Computed values

AgCuTa2 in P4mm | PBEsol | volume 16.1 Å^3/atom
CoGa2Nb in P4/mmm, under uniaxial strain of -3% in the [100] direction, other dimensions fixed | PBEsol | calculated bandgap 0.00 eV